First-principles data

## InAl<sub>3</sub>As<sub>4</sub> (space group P-43m), substitutional phosphorus on the indium site, an ordered alloy, with the pure elements as reservoirs
HSE06 hybrid DFT results
remark: not checked against measurements
formation energy with Fermi level in mid gap: 2.51 eV
most stable charge with Fermi level in mid gap: 1 e
formation energy with Fermi level at valence band top (charge +2): 0.56 eV
formation energy with Fermi level at valence band top (charge +1): 1.44 eV
formation energy with Fermi level at valence band top (charge 0): 2.68 eV
formation energy with Fermi level at valence band top (charge -1): 4.48 eV

## cubic La<sub>2</sub>O<sub>3</sub> (space group Ia-3), substitutional boron on the oxygen site, with the pure elements as reservoirs
r²SCAN with HSE06 band edges results
remark: not checked against measurements
formation energy with Fermi level in mid gap: 3.69 eV
most stable charge with Fermi level in mid gap: 4 e

## MgZn7Se8 (space group F-43m), Fe on Zn's site, an ordered alloy, on the 24g site with 4 Se neighbours at a mean 2.46 Å, with the pure elements as reservoirs
r²SCAN with HSE06 band edges results
remark: not checked against measurements
formation energy with Fermi level in mid gap: 1.18 eV
most stable charge with Fermi level in mid gap: 0.00 e

## HfZrO4 (space group Cmmm), interstitial Au, with the pure elements as reservoirs
rev-vdW-DF2 with HSE06 band edges results
remark: a lower state may be missing; not checked against measurements
formation energy with Fermi level in mid gap: 4.57 eV
most stable charge with Fermi level in mid gap: 1 e

## Mg<sub>3</sub>CdTe<sub>4</sub> (space group P-43m), substitutional antimony on the tellurium site, an ordered alloy, with the pure elements as reservoirs
r²SCAN+rVV10 with HSE06 band edges results
remark: not checked against measurements
formation energy with Fermi level in mid gap: 2.03 eV
most stable charge with Fermi level in mid gap: -1 e